DFT results

| Formula | System | Functional | Remark | Transition-state destabilisation relative to the clean surface, both energies referenced to the gas (positive = less stable) [eV] |
|---|---|---|---|---|
| the reaction Ir(Me-amd)(CO)2* → Ir(CH3NC(CH3)NCH2)(CO)2* + H* on Ir(111) precovered with 7.4 Si per nm² | 1.61 nm² cell, Me-amd: N,N'-dimethylacetamidinate | RPBE//rev-vdW-DF2 | the surface itself rearranges; it binds differently on the clean surface | 0.02 |